DFT results

With r2SCAN ΔSCF, we obtain for an O atom (neighbours Ga at 1.85 Å (which has 5 O), Ga at 2.00 Å (6 O), In at 2.13 Å (6 O); 2.84 Å from the defect) at interstitial H (charge -1; as H on metal; nearest metals Ga at 1.5 Å, Ga at 2.6 Å, Ga at 2.6 Å, In at 2.9 Å and Zn at 3.2 Å) in amorphous phase of In-Ga-Zn-O with 1:4:1 cation stoichiometry (remark: not checked against measurements; a learned potential made the glass; usually not the lowest form at this charge; includes a lasting rearrangement of the glass; without the cell's charged background, about 0.2 eV higher per unit of positive charge) an E_B(O 1s) − ⟨E_B(O 1s, defect-free film)⟩ of -0.42 eV.